[optB88-vdW on rev-vdW-DF2 geometries] bare α-Al₂O₃(11̄02) slab, ordered monolayer of the alcohol C18H38O (R-OH → RO* + H*, R = octadecyl, H* on a surface anion), packing density 4.11 molecules/nm², 1 per supercell (remark: not checked against measurements): reaction energy per molecule (from the uncoated surface and the gas, negative if favourable) = -4.00 eV